First-principles data

r²SCAN gives Bi at the Σ9 (114)[1-10] symmetric tilt grain boundary in fcc Cu (one solute atom per 1.08 nm²) (remark: this method missed its lab check) an energy change on moving the solute from a substitutional site in bulk Cu to the most stable segregation site of -0.97 eV.